Within ωB97M-V//ωB97X-D3(BJ), the gas-phase ligand exchange HfH3(CH3O) + BH3 → HfH4 + BH2OCH3 (remark: not checked against measurements) is found to have an enthalpy of reaction at 298 K of 66.8 kJ/mol, a free enthalpy of reaction Δ$_{r}$G at 100 °C and 1 bar of 69.6 kJ/mol, a free enthalpy of reaction Δ$_{r}$G at 200 °C and 1 bar of 70.0 kJ/mol, a free enthalpy of reaction Δ$_{r}$G at 300 °C and 1 bar of 70.4 kJ/mol and a free enthalpy of reaction Δ$_{r}$G at 400 °C and 1 bar of 70.7 kJ/mol.
An In atom (bonded to 6 O at 2.10 to 2.32 Å) in a-In-Zn-O (cation ratio In:Zn = 1:1) (undefected host, quenched structure no. 5) was studied in r2SCAN with semicore states (remark: such values missed their lab check, which had only other elements; a learned potential made the glass), where its ¹¹⁵In quadrupole coupling C_Q (eQV_zz/h) equals 172 MHz.